Computed values

HSE06 predicts that Mg on Si's site next to interstitial H in alpha-quartz SiO2 [P3221] (remark: Mg_Si–H_i(-3) is lower with its parts further apart; the host may rearrange around Mg_Si–H_i(-3); Mg_Si–H_i(-3) may not be converged) has a complex binding energy (> 0 is attractive) for EF at the CBM of -1.38 eV. r2SCAN gives the (001) surface of La2PdAu3Ge4 [P4mm] (ending in half a plane of La over Au) a work function φ of 2.3 eV. r2SCAN with HSE06 band edges predicts that F on O's site in B-Ta2O5 [C2/c] (site 8f at 0.11 0.45 0.97) (remark: further charges may be stable) has an unpaired electron number in the q = +1 state of 0.00 and an unpaired electron number in the q = 0 state of 1. r2SCAN gives a (1 0 0)-oriented surface of L12-ordered CuAu3 (half a plane of Au termination above CuAu) a shift of the outer Au atoms toward the vacuum, relative to the slab midplane of -0.31 Å.